Crystal  Space group  Case  Theory  Remark  Magnetic moment per atom [μ_B/atom]
monoclinic MnO<sub>4</sub>  P2/m  antiferromagnetic order between adjacent (010) planes  HSE06+D3(BJ)  -  0.20
hexagonal RhCo<sub>6</sub>Al  P-6m2  -  DFT-PBEsol  -  1.15
orthorhombic Sc<sub>5</sub>TiZn<sub>6</sub>  Immm  -  hybrid DFT (HSE06)  -  0.17
orthorhombic Co<sub>2</sub>O  Pnnm  same cell size and shape as Co<sub>2</sub>N  HSE12  -  1.37
tetragonal TaMnIr<sub>2</sub>  P4/mmm  spin spiral with a rotation angle of 120°  BLYP  doubtful  0.00
tetragonal ScMn<sub>2</sub>Sn<sub>2</sub>  I4/mmm  -  DFT-PBEsol  not the ground state  0.93
orthorhombic Ir<sub>2</sub>Co<sub>3</sub>Rh  Pmm2  -  MS1  -  1.03
RbIrSbO6  P312  -  DFT-PBEsol  -  0.17